Simulation summary

BePd (No. 198)
functional: r²SCAN
net spin moment: 0.00 μB per atom

Dy2Ge2In (No. 127)
functional: r²SCAN
remark: 4f moments left out
net spin moment: 0.00 μB per atom

Cd2Li9Nb3 (No. 123)
functional: PBEsol
formation enthalpy: 0.03 eV per atom

Ge2Sb2Te5 (No. 156)
functional: r²SCAN+D4, averaged at 300 K
⟨mh*⟩: 0.16 mₑ